DFT results

Within r2SCAN+rVV10, the band of the antisymmetric C-H stretch of CH3 bonded to C (2 modes per cell) at the reacting site after the step Si-H* + Si(nPr)Cl3 → Si-Si(nPr)Cl2* + HCl on Si(100)-(2×1), with one H on each dimer atom (1.2 nm² cell) (remark: the product may have lower forms) is found to have a mean bond length ⟨r⟩ of the stretching bonds of 1.094 Å and a longitudinal interatomic force constant (Cartesian IFC) of the bond of 29.7 eV/Å².

The band of the antisymmetric Hf-O stretch of O bonded to two Hf (mixed with the motion of the slab's own bonds; one mode per cell) at the reacting site after the step Hf-O-H* + HfCl4 → Hf-O-HfCl3* + HCl (earlier: HfCl4 binds at O-H and loses Cl as HCl, then H2O replaces the grafted group's Cl with OH, releasing HCl (three times)) on α-cristobalite SiO2(101) slab bearing 4.9 single silanols (≡Si-OH) per square nanometer of surface (1.6 nm² cell) was studied in r2SCAN+rVV10 (remark: the product may have lower forms), where its mean bond length ⟨r⟩ of the stretching bonds equals 1.955 Å and its longitudinal interatomic force constant (Cartesian IFC) of the bond equals 17.5 eV/Å².

Within r2SCAN+rVV10, the band of the symmetric N-H stretch of NH2 bonded to Si (one mode per cell) at the reacting site after the step N-H* + MoF6 → N-MoF5* + HF on β-Si3N4(0001) (NH2: 6.0 nm⁻², NH: 6.0 nm⁻²) (1.5 nm² cell) (remark: the product may have lower forms) is found to have a mean bond length ⟨r⟩ of the stretching bonds of 1.012 Å and a longitudinal interatomic force constant (Cartesian IFC) of the bond of 41.7 eV/Å².